- thin melt-quenched TaN film on hcp Ru(11-20), film areal density 45×10¹⁴ cm⁻², averaged over 2 structural models, A = 80 Å²: r²SCAN (remark: a learned potential made the layer) mean Ru–N bond distance across the interface between added atoms and substrate 2.08 angstrom, mean Ru–Ta bond distance across the interface between added atoms and substrate 2.84 angstrom